Calculated properties

- CaNd2FeO6 (space group R-3): PBEsol formation enthalpy -2.7 eV atom⁻¹
- CsLaAsCl (space group R3m): PBEsol formation enthalpy -1.5 eV atom⁻¹
- AgSbHf2O6 (space group R3): TPSS (remark: doubtful: it includes the strain energy of another functional's geometry) formation enthalpy -2.4 eV atom⁻¹
- Mn5S4Se (space group Cm): MACE-MPA-0 (machine-learned potential) formation enthalpy -0.5 eV atom⁻¹
- Ca2CrSbO6 (space group P21/m): PBE+U formation enthalpy -2.7 eV atom⁻¹
- Al3P2As (space group P3m1): MACE-MPA-0 (machine-learned potential) formation enthalpy -0.6 eV atom⁻¹
- Mg3S2Se (space group P3m1): MACE-MPA-0 (machine-learned potential) formation enthalpy -1.4 eV atom⁻¹
- BaCaNb2O6 (space group Fm-3m): MACE-MPA-0 (machine-learned potential) formation enthalpy -2.8 eV atom⁻¹